DFT results

## rhombohedral Ti3Nb2N5 [R-3m, No. 166], -2.4% biaxial strain in the (10-10) plane
PW91 results
electronic density of states near the Fermi level (within about 0.2 eV): 0.399 states/eV per atom

## trigonal NbSn2S5Se [P3m1, No. 156]
r2SCAN results
electronic density of states near the Fermi level (within about 0.2 eV): 0.276 states/eV per atom

## cubic Cu2NiSn [F-43m, No. 216], at 15 GPa
PBEsol results
electronic density of states near the Fermi level (within about 0.2 eV): 0.354 states/eV per atom
mean carrier speed at the Fermi energy: 8.957 10⁵ m/s

## Li2CoGeO4 [P2/m], -1% uniaxial strain along [010]
PBEsol results
electronic density of states near the Fermi level (within about 0.2 eV): 0.359 states/eV per atom
spin polarization near the Fermi level: -98.27 %
maximum site-projected spin moment: 2.471 μB
E_strain: 0.787 meV atom⁻¹
uniaxial stress (tension positive): -2.885 GPa

## fluorite-type nickel disilicide, -2.4% biaxial strain in the (110) plane
r2SCAN results
electronic density of states near the Fermi level (within about 0.2 eV): 0.261 states/eV per atom
mean carrier speed at the Fermi energy: 6.524 10⁵ m/s

## hexagonal MoVS4 [P-6m2, No. 187], on the lattice of MoVSe4
optB88-vdW results
remark: doubtful: the average over energy may be far from the value at the Fermi level itself, and can even change the other way
electronic density of states near the Fermi level (within about 0.2 eV): 0.234 states/eV per atom

## TlNbSn2 [P63mc], on the lattice of TlNbGe2
PBE results
electronic density of states near the Fermi level (within about 0.2 eV): 0.816 states/eV per atom

## rhombohedral PtNiCu3 [R3m, No. 160]
r2SCAN results
electronic density of states near the Fermi level (within about 0.2 eV): 0.630 states/eV per atom
spin polarization near the Fermi level: -50.55 %
maximum site-projected spin moment: 0.764 μB

## tetragonal Mn6Hg2CN [P4/mmm, No. 123]
revPBE results
electronic density of states near the Fermi level (within about 0.2 eV): 0.560 states/eV per atom
spin polarization near the Fermi level: -38.92 %
maximum site-projected spin moment: 3.285 μB

## monoclinic Ag3Cu3Al2 [Pm, No. 6], on the lattice of Ag3Cu3Sn2
PBEsol results
electronic density of states near the Fermi level (within about 0.2 eV): 0.331 states/eV per atom

## rhombohedral Zr5CN4 [R-3m, No. 166], +1.6% biaxial strain in the (10-10) plane
PBE results
electronic density of states near the Fermi level (within about 0.2 eV): 0.326 states/eV per atom

## trigonal AgInAu2Sn [P3m1, No. 156], at 4 GPa
PBE results
electronic density of states near the Fermi level (within about 0.2 eV): 0.320 states/eV per atom

## trigonal LiMg2 [P-3m1, No. 164], +0.75% uniaxial strain along [11-20]
r2SCAN results
electronic density of states near the Fermi level (within about 0.2 eV): 0.409 states/eV per atom

## Pd2Ni2GeSi3 [Pm], +2% biaxial strain in the (001) plane
PBEsol results
electronic density of states near the Fermi level (within about 0.2 eV): 0.276 states/eV per atom
E_strain: 6.670 meV atom⁻¹
mean in-plane stress σ∥ (positive = tensile): 4.095 GPa

## cubic TaRu3 [Pm-3m, No. 221]
LDA results
electronic density of states near the Fermi level (within about 0.2 eV): 1.058 states/eV per atom
mean carrier speed at the Fermi energy: 5.057 10⁵ m/s

## rhombohedral Hf2ZrCr2N5 [R3m, No. 160], +1.5% biaxial strain in the (0001) plane, other dimensions held
TPSS results
electronic density of states near the Fermi level (within about 0.2 eV): 0.261 states/eV per atom
spin polarization near the Fermi level: -31.84 %
maximum site-projected spin moment: 2.488 μB

## monoclinic NbVNi6 [C2/m, No. 12], +2% uniaxial strain along [001], other dimensions held
PBEsol results
electronic density of states near the Fermi level (within about 0.2 eV): 0.544 states/eV per atom
E_strain: 4.324 meV atom⁻¹
uniaxial stress (tension positive): 6.105 GPa

## Y2BiP3 [P-6m2], on the lattice of Y2TlP3
r2SCAN results
remark: doubtful
electronic density of states near the Fermi level (within about 0.2 eV): 0.051 states/eV per atom

## orthorhombic KScNb2O6 [Amm2, No. 38], on the lattice of KScTi2O6
PW91 results
electronic density of states near the Fermi level (within about 0.2 eV): 0.309 states/eV per atom

## L21 Ni2MnSb
r2SCAN results
electronic density of states near the Fermi level (within about 0.2 eV): 0.482 states/eV per atom
mean carrier speed at the Fermi energy: 5.016 10⁵ m/s
spin polarization near the Fermi level: -14.54 %
maximum site-projected spin moment: 3.732 μB

## orthorhombic ordered W2Si0.5Ge2.5 [Imm2, No. 44]
r2SCAN results
remark: doubtful
electronic density of states near the Fermi level (within about 0.2 eV): 0.618 states/eV per atom

## rhombohedral SnMgTe2 [R-3m, No. 166], at 3 GPa
PBEsol results
electronic density of states near the Fermi level (within about 0.2 eV): 0.071 states/eV per atom

## tetragonal CrNbN2 [P4/mmm, No. 123], +0.8% uniaxial strain along [001]
PBE results
electronic density of states near the Fermi level (within about 0.2 eV): 0.451 states/eV per atom
mean carrier speed at the Fermi energy: 6.044 10⁵ m/s
spin polarization near the Fermi level: -0.15 %
maximum site-projected spin moment: 2.302 μB

## monoclinic Nb2TiRe [P2/m, No. 10], +1.2% biaxial strain in the (001) plane
PBEsol results
electronic density of states near the Fermi level (within about 0.2 eV): 1.007 states/eV per atom
E_strain: 4.416 meV atom⁻¹
mean in-plane stress σ∥ (positive = tensile): 3.728 GPa